Q: What does RPBE give for Hf diffusion in bulk hcp Ru (remark: the same calculation in r2SCAN missed its lab check)?
A: The energy of the substitutional Hf above the most stable state of Hf there is 0.00 eV and the energy of the pair of substitutional Hf and a vacancy on Ru sites above the most stable state of Hf there is 2.34 eV.